Computed values

| Compound | Theory | Remark | Result |
|---|---|---|---|
| amorphous Ga$_{0.32}$Sn$_{0.3}$Zn$_{0.21}$Zr$_{0.17}$O$_{1.63}$ | r2SCAN+rVV10 | a learned potential made the glass | density 5.77 g/cm³ |
| amorphous Cr$_{18}$Fe$_{53}$P$_{20}$Zr$_{9}$ | DFT-r2SCAN | a learned potential made the glass | density 6.727 g/cm³; formation energy -0.170 eV/atom |
| amorphous SiSrO$_{x}$N$_{y}$ (Si:Sr = 91:9, O:N = 40:60) | r2SCAN+rVV10 | a learned potential made the glass | density 2.95 g/cm³ |
| amorphous Y$_{0.7}$Zr$_{0.16}$Hf$_{0.14}$O$_{1.65}$ | r2SCAN+rVV10 | a learned potential made the glass | density 5.933 g/cm³; Young's modulus 121.949 GPa; mean coordination of the cations 6.417; mean bond length 2.248 Å; formation energy -3.800 eV/atom |